Calculated properties

wet chemical oxidation of the Ge-Si bond in SiGe (cluster model GeH(SiH₃)(OH)-SiH₃) by aqueous H₂SO₅, 3 extra explicit H2O, preassociated etchant at 1 mol/L, concerted oxidation
functional: LC-ωPBE-D3(BJ)/SMD//B3LYP-D4
remark: this method missed its lab check
Gibbs energy of the reactant complex relative to the separated reactants (25 °C): 7.7 kJ/mol
Gibbs energy of the transition state relative to the separated reactants (Ge-O forms, Si-O forms, Ge-Si breaks, O-O breaks and 3 H transfers, 25 °C): 95.8 kJ/mol
Gibbs energy of the product complex relative to the separated reactants (25 °C): -448.4 kJ/mol

the aqueous cleavage of the Sc-O bond of ScCl2(H2O)-OSc(OH)2(H2O) (a cluster model of Sc2O3) by acid hydrolysis with H3O⁺, 3 further explicit waters, etchant at 1 mol/L, hydrolysis
functional: PBE0-D3(BJ)/SMD//B3LYP-D4
remark: this method missed its lab check; includes the metal's uptake of water; the metal may hold too few waters; forms with a further bridge, which can be much lower, were left out
Gibbs energy of the reactant complex relative to the separated reactants (25 °C): -115.4 kJ/mol
Gibbs energy of the transition state relative to the separated reactants (Sc-O breaks, 25 °C): -66.0 kJ/mol
Gibbs energy of the product complex relative to the separated reactants (25 °C): -83.5 kJ/mol

H₃PO₄-mediated Hf–O bond scission in the HfO₂ model cluster Hf(OH)₃-OHf(OH)₃ in water, no further explicit waters, etchant at 1 mol/L, a path on which the metal first binds the new group
functional: ωB97M-V/SMD//B3LYP-D4
remark: this method missed its lab check; includes the metal's uptake of water; the metal may hold too few waters; forms with a further bridge, which can be much lower, were left out
Gibbs energy of the reactant complex relative to the separated reactants (25 °C): -19.4 kJ/mol
Gibbs energy of the first intermediate relative to the separated reactants (with the bond whole and a new group other than water on the metal, 25 °C): -29.4 kJ/mol
Gibbs energy of the second intermediate relative to the separated reactants (with the bond whole and a new group other than water on the metal, 25 °C): -79.9 kJ/mol
Gibbs energy of the third intermediate relative to the separated reactants (with the bond whole and a new group other than water on the metal, 25 °C): -58.1 kJ/mol
Gibbs energy of the fourth transition state relative to the separated reactants (Hf-O forms, 25 °C): -44.4 kJ/mol
Gibbs energy of the fourth intermediate relative to the separated reactants (with the bond whole and a new group other than water on the metal, 25 °C): -86.9 kJ/mol

the aqueous cleavage of the Si-H bond of SiF3-H by HF with H3O⁺, 3 further explicit waters, etchant at 1 mol/L, its parts already together, associative path
functional: r2SCAN-D4/SMD//B3LYP-D4
remark: this method missed its lab check
Gibbs energy of the reactant complex relative to the separated reactants (25 °C): 26.7 kJ/mol
Gibbs energy of the first transition state relative to the separated reactants (Si-F forms, Si-O forms and H transfer, 25 °C): 63.3 kJ/mol
Gibbs energy of the intermediate relative to the separated reactants (adduct, 25 °C): 51.8 kJ/mol
Gibbs energy of the second transition state relative to the separated reactants (Si-H breaks and H transfer, 25 °C): 60.8 kJ/mol
Gibbs energy of the product complex relative to the separated reactants (25 °C): -56.0 kJ/mol

the aqueous cleavage of the Si-N bond of Si(OH)2F-NHSiH3 (a cluster model of silicon nitride) by HF2⁻ with NH4⁺, 3 further explicit waters, etchant at 1 mol/L, its parts already together, associative path
functional: LC-ωPBE-D3(BJ)/SMD//B3LYP-D4
remark: this method missed its lab check
Gibbs energy of the reactant complex relative to the separated reactants (25 °C): 16.6 kJ/mol
Gibbs energy of the first transition state relative to the separated reactants (Si-F forms, 25 °C): 45.8 kJ/mol
Gibbs energy of the first intermediate relative to the separated reactants (adduct, 25 °C): 15.1 kJ/mol
Gibbs energy of the second transition state relative to the separated reactants (H transfer, 25 °C): 23.1 kJ/mol
Gibbs energy of the second intermediate relative to the separated reactants (adduct, 25 °C): -5.1 kJ/mol
Gibbs energy of the third transition state relative to the separated reactants (Si-N breaks, 25 °C): 7.0 kJ/mol

solution-phase oxidation by HO₂⁻ of the Si–Si linkage in Si(SiH₃)(OH)₂–SiH₃ (a cluster mimicking silicon, with water as solvent), 1 further explicit water, etchant at 1 mol/L, multistep oxidation
functional: DLPNO-CCSD(T)/CBS//B3LYP-D4 plus ωB97M-V/SMD solvation
remark: this method missed its lab check; with so few waters the separated reactants lie too high, so the etchant seems too reactive
Gibbs energy of the reactant complex relative to the separated reactants (25 °C): -13.5 kJ/mol
Gibbs energy of the intermediate relative to the separated reactants (adduct, 25 °C): -9.0 kJ/mol
Gibbs energy of the second transition state relative to the separated reactants (Si-O forms, Si-Si breaks, O-O breaks and H transfer, 25 °C): -3.7 kJ/mol
Gibbs energy of the product complex relative to the separated reactants (25 °C): -567.3 kJ/mol

the aqueous oxidation of the Si-Ge bond of SiH3-GeH3 (a cluster model of SiGe) by ClO⁻, 3 further explicit waters, etchant at 1 mol/L, one-step oxidation
functional: ωB97M-V/SMD//B3LYP-D4
remark: this method missed its lab check
Gibbs energy of the reactant complex relative to the separated reactants (25 °C): 26.6 kJ/mol
Gibbs energy of the transition state relative to the separated reactants (Si-O forms, Ge-O forms, Si-Ge breaks and O-Cl breaks, 25 °C): 62.1 kJ/mol
Gibbs energy of the product complex relative to the separated reactants (25 °C): -385.8 kJ/mol

the aqueous cleavage of the Si-O bond of Si(OH)2F-OH by OH⁻, 3 further explicit waters, etchant at 1 mol/L, associative path
functional: ωB97M-V/SMD//B3LYP-D4
remark: this method missed its lab check
Gibbs energy of the reactant complex relative to the separated reactants (25 °C): -24.8 kJ/mol
Gibbs energy of the first transition state relative to the separated reactants (Si-O forms, 25 °C): 23.2 kJ/mol
Gibbs energy of the intermediate relative to the separated reactants (adduct, 25 °C): -21.2 kJ/mol
Gibbs energy of the second transition state relative to the separated reactants (Si-O breaks and 2 H transfers, 25 °C): 24.7 kJ/mol
Gibbs energy of the product complex relative to the separated reactants (25 °C): -25.0 kJ/mol

Si-O scission by H₃PO₄(aq) in SiF₃-OGa(OH)₂(H₂O) (Ga silicate cluster), 3 additional explicit water molecules, 1 M etchant, associative mechanism
functional: ωB97M-V/SMD//B3LYP-D4
remark: this method missed its lab check; includes the metal's uptake of water; the metal may hold too few waters; forms with a further bridge, which can be much lower, were left out
Gibbs energy of the reactant complex relative to the separated reactants (25 °C): -25.7 kJ/mol
Gibbs energy of the first transition state relative to the separated reactants (Si-O forms, 25 °C): 6.9 kJ/mol
Gibbs energy of the first intermediate relative to the separated reactants (adduct, 25 °C): -13.8 kJ/mol
Gibbs energy of the second transition state relative to the separated reactants (2 H transfers, 25 °C): 10.3 kJ/mol
Gibbs energy of the second intermediate relative to the separated reactants (adduct, 25 °C): -9.1 kJ/mol
Gibbs energy of the third transition state relative to the separated reactants (Si-O forms, 25 °C): 10.1 kJ/mol

the aqueous cleavage of the Si-H bond of SiH(GeH3)(OH)-H (a cluster model of SiGe) by water, 3 further explicit waters, in pure water, associative path
functional: ωB97M-V/SMD//B3LYP-D4
remark: this method missed its lab check
Gibbs energy of the reactant complex relative to the separated reactants (25 °C): 16.2 kJ/mol
Gibbs energy of the first transition state relative to the separated reactants (Si-O forms and 2 H transfers, 25 °C): 87.5 kJ/mol
Gibbs energy of the intermediate relative to the separated reactants (adduct, 25 °C): 84.6 kJ/mol
Gibbs energy of the second transition state relative to the separated reactants (Si-H breaks and H transfer, 25 °C): 108.2 kJ/mol
Gibbs energy of the product complex relative to the separated reactants (25 °C): -69.1 kJ/mol

aqueous HO₂⁻ oxidation of Si–H in SiH₂(NH₂)-H, a hydrogen-rich nitride or polysilazane cluster model, extra explicit H2O: 3, etchant: 1 mol/L, reaction type: multistep oxidation
functional: r2SCAN-D4/SMD//B3LYP-D4
remark: this method missed its lab check
Gibbs energy of the reactant complex relative to the separated reactants (25 °C): 9.1 kJ/mol
Gibbs energy of the first intermediate relative to the separated reactants (adduct, 25 °C): 8.1 kJ/mol
Gibbs energy of the second transition state relative to the separated reactants (H transfer, 25 °C): 11.1 kJ/mol
Gibbs energy of the second intermediate relative to the separated reactants (adduct, 25 °C): -28.1 kJ/mol
Gibbs energy of the third transition state relative to the separated reactants (Si-O forms, 25 °C): 21.7 kJ/mol
Gibbs energy of the third intermediate relative to the separated reactants (adduct, 25 °C): -12.9 kJ/mol

aqueous-phase B–O cleavage of the borosilicate glass model B(OH)₂–OSi(OH)₃ by the H₃PO₄/H₃O⁺ combination, explicit solvation by 3 extra waters, 1 molar etchant in preassociated form, associative channel
functional: r2SCAN-D4/SMD//B3LYP-D4
remark: this method missed its lab check
Gibbs energy of the reactant complex relative to the separated reactants (25 °C): 15.1 kJ/mol
Gibbs energy of the first transition state relative to the separated reactants (B-O forms, 25 °C): 49.3 kJ/mol
Gibbs energy of the first intermediate relative to the separated reactants (adduct, 25 °C): 34.0 kJ/mol
Gibbs energy of the second intermediate relative to the separated reactants (adduct, 25 °C): 57.7 kJ/mol
Gibbs energy of the product complex relative to the separated reactants (25 °C): 36.9 kJ/mol

HO₂⁻ cleavage of the Si–N bond in Si(NH₂)₂(OH)–NH₂ (Si3N4 cluster model) in aqueous solution, without O–O bond scission, 3 additional explicit water molecules, 1 M etchant, associative mechanism
functional: r2SCAN-D4/SMD//B3LYP-D4
remark: this method missed its lab check
Gibbs energy of the reactant complex relative to the separated reactants (25 °C): -5.6 kJ/mol
Gibbs energy of the first transition state relative to the separated reactants (Si-O forms, 25 °C): 33.6 kJ/mol
Gibbs energy of the first intermediate relative to the separated reactants (adduct, 25 °C): 14.9 kJ/mol
Gibbs energy of the second transition state relative to the separated reactants (H transfer, 25 °C): 19.7 kJ/mol
Gibbs energy of the second intermediate relative to the separated reactants (adduct, 25 °C): -3.0 kJ/mol
Gibbs energy of the third transition state relative to the separated reactants (H transfer, 25 °C): -2.8 kJ/mol

F⁻-mediated splitting of Si(OH)F₂-OSiH₃ (SiO₂ model cluster) at its Si–O bond under aqueous conditions, 4 additional explicit water molecules, 1 M etchant, associative mechanism
functional: DLPNO-CCSD(T)/CBS//B3LYP-D4 plus ωB97M-V/SMD solvation
remark: this method missed its lab check
Gibbs energy of the reactant complex relative to the separated reactants (25 °C): 14.6 kJ/mol
Gibbs energy of the first intermediate relative to the separated reactants (adduct, 25 °C): -13.8 kJ/mol
Gibbs energy of the second transition state relative to the separated reactants (Si-O forms, 25 °C): 14.8 kJ/mol
Gibbs energy of the second intermediate relative to the separated reactants (adduct, 25 °C): 18.9 kJ/mol
Gibbs energy of the third transition state relative to the separated reactants (2 H transfers, 25 °C): 62.3 kJ/mol
Gibbs energy of the third intermediate relative to the separated reactants (adduct, 25 °C): 60.8 kJ/mol

Ge-H scission in the SiGe cluster model GeH₂(SiH₃)-H by H2O, assisted by H₃PO₄, in water, microsolvated by 3 additional H2O, c(etchant) = 1 mol/L, direct path without an adduct
functional: r2SCAN-D4/SMD//B3LYP-D4
remark: this method missed its lab check
Gibbs energy of the reactant complex relative to the separated reactants (25 °C): 28.1 kJ/mol
Gibbs energy of the transition state relative to the separated reactants (Ge-O forms, Ge-H breaks and 2 H transfers, 25 °C): 140.7 kJ/mol
Gibbs energy of the product complex relative to the separated reactants (25 °C): 29.2 kJ/mol

Si-H bond oxidation by H₂O₂ together with F⁻ in water, with the Si(SiH₃)₂F-H cluster representing silicon, +3 explicit H2O, [preassociated etchant] = 1 M, stepwise oxidation
functional: LC-ωPBE-D3(BJ)/SMD//B3LYP-D4
remark: this method missed its lab check
Gibbs energy of the reactant complex relative to the separated reactants (25 °C): 16.8 kJ/mol
Gibbs energy of the intermediate relative to the separated reactants (adduct, 25 °C): 20.0 kJ/mol
Gibbs energy of the second transition state relative to the separated reactants (H-O forms, Si-H breaks, O-O breaks and H transfer, 25 °C): 98.1 kJ/mol
Gibbs energy of the product complex relative to the separated reactants (25 °C): -440.1 kJ/mol

aqueous cleavage of the Si-Si bond of Si(OH)3-SiH2PH2 (a cluster model of phosphorus-doped silicon) by water, +3 explicit H2O, pure H2O, associative
functional: LC-ωPBE-D3(BJ)/SMD//B3LYP-D4
remark: this method missed its lab check
Gibbs energy of the reactant complex relative to the separated reactants (25 °C): 12.7 kJ/mol
Gibbs energy of the first intermediate relative to the separated reactants (adduct, 25 °C): 55.8 kJ/mol
Gibbs energy of the second transition state relative to the separated reactants (Si-Si breaks and H transfer, 25 °C): 110.0 kJ/mol
Gibbs energy of the second intermediate relative to the separated reactants (with the bond broken and a new group on the center, 25 °C): 82.8 kJ/mol
Gibbs energy of the product complex relative to the separated reactants (25 °C): -84.9 kJ/mol

HF-mediated Ti–O bond scission in the TiO₂ model cluster Ti(OH)₃-OTi(OH)₃ in water, 3 additional explicit water molecules, 1 M etchant, pathway in which the metal first binds the incoming group
functional: r2SCAN-D4/SMD//B3LYP-D4
remark: this method missed its lab check; includes the metal's uptake of water; the metal may hold too few waters; forms with a further bridge, which can be much lower, were left out
Gibbs energy of the reactant complex relative to the separated reactants (25 °C): -12.4 kJ/mol
Gibbs energy of the first transition state relative to the separated reactants (Ti-F forms and H transfer, 25 °C): 0.2 kJ/mol
Gibbs energy of the intermediate relative to the separated reactants (with the bond whole and a new group other than water on the metal, 25 °C): -44.5 kJ/mol
Gibbs energy of the second transition state relative to the separated reactants (Ti-O breaks, 25 °C): 10.1 kJ/mol
Gibbs energy of the product complex relative to the separated reactants (25 °C): -1.7 kJ/mol

F⁻-induced Si–O bond scission in Si(CH₃)(OH)₂–OSiH₃ (low-k SiCOH cluster model) in aqueous solution, 4 additional explicit water molecules, 1 M etchant, associative mechanism
functional: ωB97M-V/C-PCM//B3LYP-D4
remark: this method missed its lab check
Gibbs energy of the reactant complex relative to the separated reactants (25 °C): 9.1 kJ/mol
Gibbs energy of the first transition state relative to the separated reactants (Si-F forms, 25 °C): 44.3 kJ/mol
Gibbs energy of the intermediate relative to the separated reactants (adduct, 25 °C): 38.9 kJ/mol
Gibbs energy of the second transition state relative to the separated reactants (Si-O breaks, 25 °C): 57.8 kJ/mol
Gibbs energy of the product complex relative to the separated reactants (25 °C): 23.5 kJ/mol

aqueous-phase scission of the hafnium–oxygen bond in Hf(OH)₂F-OHf(OH)₃ (a molecular model for HfO₂) by H₂O₂ (whose oxygen–oxygen bond stays intact), 3 additional explicit water molecules, 1 M etchant, pathway in which the metal first binds the incoming group
functional: LC-ωPBE-D3(BJ)/SMD//B3LYP-D4
remark: this method missed its lab check; includes the metal's uptake of water; the metal may hold too few waters; forms with a further bridge, which can be much lower, were left out
Gibbs energy of the reactant complex relative to the separated reactants (25 °C): -91.1 kJ/mol
Gibbs energy of the first transition state relative to the separated reactants (Hf-O forms, 25 °C): -73.4 kJ/mol
Gibbs energy of the first intermediate relative to the separated reactants (with the bond whole and a new group other than water on the metal, 25 °C): -113.6 kJ/mol
Gibbs energy of the second transition state relative to the separated reactants (H transfer, 25 °C): -112.3 kJ/mol
Gibbs energy of the second intermediate relative to the separated reactants (with the bond whole and a new group other than water on the metal, 25 °C): -127.6 kJ/mol
Gibbs energy of the third transition state relative to the separated reactants (H transfer, 25 °C): -112.4 kJ/mol

reaction in which HF cleaves the Ge–N bond of GeF₃-NHGe(OH)₃, a model fragment of an oxidised germanium nitride surface, in an aqueous medium, 3 additional explicit water molecules, 1 M etchant, associative mechanism
functional: PBE0-D3(BJ)/SMD//B3LYP-D4
remark: this method missed its lab check
Gibbs energy of the reactant complex relative to the separated reactants (25 °C): 16.6 kJ/mol
Gibbs energy of the first transition state relative to the separated reactants (Ge-O forms and H transfer, 25 °C): 24.2 kJ/mol
Gibbs energy of the first intermediate relative to the separated reactants (adduct, 25 °C): -1.4 kJ/mol
Gibbs energy of the second intermediate relative to the separated reactants (adduct, 25 °C): 6.9 kJ/mol
Gibbs energy of the third intermediate relative to the separated reactants (adduct, 25 °C): -21.9 kJ/mol
Gibbs energy of the fourth transition state relative to the separated reactants (Ge-F forms and H transfer, 25 °C): -6.7 kJ/mol

Si-O bond breaking by acid hydrolysis (H₃O⁺, aqueous) in the Si(CH₃)(OH)₂-OSiH₃ cluster model of a low-dielectric-constant organosilicate, no added explicit water, 1 mol L⁻¹ etchant, associative reaction path
functional: PBE0-D3(BJ)/SMD//B3LYP-D4
remark: this method missed its lab check; with so few waters the separated reactants lie too high, so the etchant seems too reactive
Gibbs energy of the reactant complex relative to the separated reactants (25 °C): -16.2 kJ/mol
Gibbs energy of the first transition state relative to the separated reactants (Si-O forms, 25 °C): 63.8 kJ/mol
Gibbs energy of the intermediate relative to the separated reactants (adduct, 25 °C): 52.4 kJ/mol
Gibbs energy of the second transition state relative to the separated reactants (Si-O breaks, 25 °C): 56.3 kJ/mol
Gibbs energy of the product complex relative to the separated reactants (25 °C): 16.4 kJ/mol

the aqueous oxidation of the Si-H bond of SiH-H on an edge of a ten-atom cage cut from silicon and capped with H, as on a (100) face (a cluster model of silicon) by H2SO5, 3 further explicit waters, etchant at 1 mol/L, its parts already together, one-step oxidation
functional: r2SCAN-D4/SMD//B3LYP-D4
remark: this method missed its lab check
Gibbs energy of the reactant complex relative to the separated reactants (25 °C): 32.5 kJ/mol
Gibbs energy of the transition state relative to the separated reactants (Si-O forms, H-O forms, Si-H breaks, O-O breaks and H transfer, 25 °C): 76.2 kJ/mol
Gibbs energy of the product complex relative to the separated reactants (25 °C): -391.3 kJ/mol

reaction SiF₃-OTi(OH)₃ + H2O assisted by H₃PO₄ (aqueous Si–O cleavage, Ti silicate cluster model), 3 additional explicit water molecules, 1 M etchant, associative mechanism
functional: ωB97M-V/SMD//B3LYP-D4
remark: this method missed its lab check; includes the metal's uptake of water; the metal may hold too few waters; forms with a further bridge, which can be much lower, were left out
Gibbs energy of the reactant complex relative to the separated reactants (25 °C): -9.4 kJ/mol
Gibbs energy of the first transition state relative to the separated reactants (Si-O forms, 25 °C): 21.1 kJ/mol
Gibbs energy of the first intermediate relative to the separated reactants (adduct, 25 °C): 0.1 kJ/mol
Gibbs energy of the second transition state relative to the separated reactants (H transfer, 25 °C): 1.9 kJ/mol
Gibbs energy of the second intermediate relative to the separated reactants (adduct, 25 °C): -12.7 kJ/mol
Gibbs energy of the third transition state relative to the separated reactants (Si-O forms, 25 °C): 17.3 kJ/mol